hybrid DFT (HSE06) gives rhombohedral RbInO2 (space group R3m, no. 160) (lattice fixed to that of KInO2) a calculated band gap of 4.05 eV.
DFT (r2SCAN) predicts that ZnMn4S2Te3 (space group R3m) (on the lattice of ZnCd4S2Te3) has a calculated band gap of 0.41 eV.
DFT (LDA) gives tetragonal BaMgGaSn2 (space group I-4m2, no. 119) a calculated band gap of 0.00 eV.
hybrid DFT (HSE06) gives orthorhombic MgZr3Ir2NiAl2 (space group Amm2, no. 38) (remark: doubtful: it relaxed to a cell whose proportions differ from the given one's by over 8%) a calculated band gap of 0.00 eV.
hybrid DFT (HSE06) predicts that cubic Sr2Sn (space group Fm-3m, no. 225) (lattice fixed to that of Sr2Ge) has a calculated band gap of 0.72 eV.
hybrid DFT (HSE06) predicts that cubic SrCaIn4O8 (space group F-43m, no. 216) has a calculated band gap of 3.43 eV.
DFT (r2SCAN) predicts that GaBP2 (space group R3m) (+1.5% biaxial strain in the (10-10) plane) has a calculated band gap of 0.54 eV.
hybrid DFT (HSE06) gives Nb2CuAl (space group I4/mmm) a calculated band gap of 0.00 eV.
hybrid DFT (HSE06) predicts that tetragonal Sn2PbSi5 (space group P-42m, no. 111) (under uniaxial strain of -1.5% in the [001] direction) has a calculated band gap of 0.40 eV.
r2SCAN+rVV10 predicts that hexagonal TiNi6Si4 (space group P-6m2, no. 187) has a calculated band gap of 0.00 eV.
hybrid DFT (HSE06) predicts that orthorhombic Pb5Si3 (space group Amm2, no. 38) has a calculated band gap of 0.00 eV.
DFT (r2SCAN) gives orthorhombic Ru3Ir (space group Pmm2, no. 25) (lattice fixed to that of Ru3Ni) a calculated band gap of 0.00 eV.